Computed values

Crystal  System  Functional  Remark  Shortest Ir-Ir distance within the cluster [Å]  Shortest distance to a surface N atom [Å]  Net Bader charge on the cluster [e]  Net Hirshfeld spin moment on the cluster [μB]  Adhesion energy against the free cluster frozen in this shape (positive if bound) [eV]
adsorbed Ir cluster of 2 atoms on alpha-cristobalite SiO2 (101) having 4.9 NH2 sites per nm²  lowest-energy 2D structure, lying flat  r²SCAN+rVV10  may include a change of the surface itself; the surface is metastable, as it has a lower form  2.32  2.13  -0.31  1.9  2.90